MoGaSbSe$_{5}$ in R3m, rhombohedral | r2SCAN+rVV10 | formation energy: -0.39 eV per atom
SiS$_{3}$ in Pmma, orthorhombic | r2SCAN+rVV10 | net magnetic moment: 0.00 μB per atom
Sn$_{2}$Ga$_{2}$Ti in P2, monoclinic | r²SCAN | volume: 23.4 Å³ per atom
Al$_{2}$RuSi in Cmcm, orthorhombic | r²SCAN | net magnetic moment: 0.00 μB per atom
CrHo$_{2}$O$_{5}$ in Pnma, orthorhombic | r2SCAN+U (remark: 4f moments left out) | largest atomic moment: 1.57 μB | magnetisation: 0.00 T | lead of parallel spins over the best other order: -1.1 meV per magnetic atom
BiNi$_{2}$Mn in P$\bar{3}$m1, trigonal | r2SCAN+rVV10 | net magnetic moment: 1.20 μB per atom
Ba4PbC3 in C2/m | r²SCAN | formation energy: -0.35 eV per atom
TaTi$_{3}$ZrN$_{5}$ in R3m, rhombohedral | the RPA on the bulk modulus (on r2SCAN's orbitals) | bulk modulus by the RPA: 292 GPa
(211) AgCsI$_{2}$ surface in I4/mcm, tetragonal | r²SCAN | surface energy: 0.11 J/m²
(100) Bi$_{2}$Ba$_{4}$Te surface in I$\bar{4}$2d, tetragonal | r²SCAN | ionization potential: 3.56 eV
Sc$_{2}$Mn$_{2}$Se$_{5}$ in P$\bar{1}$, triclinic | r2SCAN+rVV10 | formation energy: -1.48 eV per atom
Zn3O2S in Cmc21 | r2SCAN+rVV10 | formation energy: -1.39 eV per atom
PdTiS2 in P3m1 | r2SCAN+rVV10 | volume: 17.4 Å³ per atom
InTeSe$_{2}$ in P4$_{2}$2$_{1}$2, tetragonal | r2SCAN+rVV10 | calculated band gap: 0.45 eV
NbTa$_{2}$Zr$_{6}$C$_{2}$N$_{7}$ in R3m, rhombohedral | r²SCAN | density: 8.88 g/cm³ | energy above competing phases: 32 meV/atom | cohesive energy: 7.42 eV/atom | states at Fermi level: 0.20 per eV per atom
IrGe in Pnma, (101) surface | r²SCAN | work function: 4.96 eV
FeRbSiO$_{4}$ in P2$_{1}$/c, monoclinic | r2SCAN+U | net magnetic moment: 0.00 μB per atom
MoZn$_{3}$N$_{4}$ in I$\bar{4}$2m, tetragonal | r²SCAN | formation energy: -0.34 eV per atom
V$_{2}$Ti$_{2}$Sr$_{3}$NaN$_{8}$ in P4mm, tetragonal | r²SCAN | density: 4.46 g/cm³ | energy above competing phases: 53 meV/atom | cohesive energy: 5.32 eV/atom | states at Fermi level: 0.09 per eV per atom
Mn$_{2}$SiTe$_{4}$ in Pccm, orthorhombic | r2SCANh | calculated band gap: 1.76 eV
ScHgAl in F-43m | SCAN | formation energy: -0.53 eV per atom
TaNF$_{2}$ in P$\bar{4}$2$_{1}$m, tetragonal | r2SCAN+rVV10 | formation energy: -2.55 eV per atom
PtPd$_{2}$Fe$_{3}$ in Cmmm, orthorhombic | r²SCAN | formation energy: -0.20 eV per atom
Ag$_{2}$SrF$_{4}$ in I4/mmm, tetragonal | HSE06 | calculated band gap: 2.08 eV